| Compound | Symmetry | Theory | Result |
|---|---|---|---|
| Ni5ZnAl4 | P4/mmm | r2SCAN meta-GGA | width of hyperbolic range 0.00 eV; mean interband ε2 from 800 to 2500 nm 13 |
| C11H18O3 | No. 4 | r²SCAN+rVV10 | energy above hull 136 meV/atom; cohesive energy 4.52 eV/atom; density 1.24 g/cm³ |
| Ca2Pt3O8 | No. 12 | r²SCAN + spin-orbit coupling | valence spin splitting 0.00 meV; valence spin splitting coefficient α 0.00 eV Å; conduction spin splitting 0.00 meV; conduction spin splitting coefficient α 0.00 eV Å |
| ScPd2Pt5 | I4/mmm | r2SCAN meta-GGA | resistivity times mean free path along worst axis 19.2 ×10⁻¹⁶ Ω m² |
| Ba2AuGaN | No. 11 | r²SCAN+rVV10 | bulk modulus 36 GPa |
| Cs3MoF8 | No. 121 | r²SCAN+U shifted to the HSE06 gap | onset of direct absorption at 1 per μm 5.99 eV; calculated onset above band gap 2.32 eV; onset of direct absorption at 10 per μm 6.85 eV; direct absorption at 589 nm 0.00 per μm; efficiency of an ideal solar cell 0.5 μm thick by direct absorption 0.0 % |
| La3Pd7Ge2 | I4/mmm | r2SCAN meta-GGA | unscreened plasma energy of free electrons 3.25 eV; least unscreened plasma energy over polarisations 2.73 eV; lowest plasmon 10.98 eV; sunlight absorbed by an opaque piece 48 %; daylight through a 10 nm film 26 %; width of hyperbolic range 0.00 eV |
| La2ZnSnSe5 | No. 36 | r2SCAN meta-GGA | r2SCAN gap without the coupling 0.70 eV |
| YScAuZn | No. 216 | r2SCAN meta-GGA | permittivity at 633 nm (ε1) -2.0; permittivity at 633 nm (ε2) 9.6 |
| La2SbO5F | No. 14 | r2SCAN meta-GGA | electrons per atom (filled shells, La 5d) 1.1; band centre from the valence band top (filled shells, La 5d) -2.50 eV; electrons per atom (filled shells, La 4f) 0.2; band centre from the valence band top (filled shells, La 4f) -1.64 eV; electrons per atom (filled shells, Sb 5s) 0.7; band centre from the valence band top (filled shells, Sb 5s) -7.24 eV |
| LaSc2Pd4Al | No. 166 | r2SCAN meta-GGA | states at the Fermi level 0.61 per eV per atom |
| grossite (CaAl4O7) | - | r2SCAN meta-GGA | mean Bader basin volume (Ca) 12.6 Å³; mean Bader basin volume (Al) 3.5 Å³; mean Bader basin volume (O) 17.5 Å³ |
| K3Li2NbF9 | No. 164 | r²SCAN shifted to the HSE06 gap | refractive index at long wavelengths 1.48; electronic permittivity 2.18; refractive index at 589 nm 1.49; birefringence at long wavelengths 0.005; birefringence at 589 nm 0.009; onset of direct absorption at 1 per μm 2.34 eV |
| GdNp2O2Se3 | No. 139 | r2SCAN meta-GGA | sizes of spin moments (with spin-orbit coupling, Gd) 6.95 μB; sizes of spin moments (with spin-orbit coupling, Np) 2.85 μB |
| Au5Bi | No. 65 | r2SCAN meta-GGA | mean Bader basin volume (Au) 19.4 Å³; mean Bader basin volume (Bi) 20.0 Å³ |
| PbAt2 | No. 186 | r²SCAN+rVV10 | energy above hull 0.0 meV/atom; density 7.79 g/cm³; formation energy with spin-orbit coupling -0.420 eV/atom |
| Mg2ZrSn | No. 123 | r2SCAN meta-GGA | permittivity at 633 nm (ε1) 1.8; permittivity at 633 nm (ε2) 16 |
| Pd8Ge2Bi | No. 12 | r2SCAN meta-GGA | mean Bader charge (Pd) -0.20 e; mean Bader charge (Ge) 0.53 e; mean Bader charge (Bi) 0.55 e |
| ThTeO5 | C2/c | r2SCAN meta-GGA | calculated least direct gap with spin-orbit coupling 3.03 eV |
| Sr5Au2Bi | No. 140 | r2SCAN meta-GGA | net spin moment (with spin-orbit coupling) 0.37 μB per formula unit |
| Hf3NbPd2 | P4/mmm | r2SCAN meta-GGA | colour CIELAB (L*) 80; colour CIELAB (a*) 1; colour CIELAB (b*) 14; colour CIELAB (C*) 14 |
| Ra2AgF6 | No. 64 | r²SCAN shifted to the HSE06 gap | onset of direct absorption at 1 per μm 2.91 eV; calculated onset above band gap 0.19 eV; onset of direct absorption at 10 per μm 2.91 eV; direct absorption at 589 nm 0.00 per μm; efficiency of an ideal solar cell 0.5 μm thick by direct absorption 5.1 % |
| La4CoInBi | Cmcm | r2SCAN meta-GGA | electrons per atom (filled shells, In 5s) 1.3; band centre from the Fermi level (filled shells, In 5s) -4.98 eV; electrons per atom (filled shells, In 5p) 2.4; band centre from the Fermi level (filled shells, In 5p) -0.78 eV; electrons per atom (filled shells, Bi 6s) 1.6; band centre from the Fermi level (filled shells, Bi 6s) -10.59 eV |
| RhSnRuO6 | No. 102 | r2SCAN meta-GGA | sizes of spin moments (with spin-orbit coupling, Rh) 0.27 μB; sizes of spin moments (with spin-orbit coupling, Ru) 0.86 μB; net spin moment (with spin-orbit coupling) 1.01 μB per formula unit |